{"compound": "AlSb", "space_group": "F-43m", "system": "(110) surface, 4.4 Å film", "method": "LDA", "remark": "doubtful: it includes the strain energy of another functional's geometry", "surface energy [J/m2]": 0.61}